First-principles data

Rb2Pt(H2O2)(CN)4 [C2/c] by r²SCAN -> calculated band gap 1.88 eV
Fr2KAm2Si4O14 [Cmmm] by HSE06 -> calculated energy gap for one spin direction 5.22 eV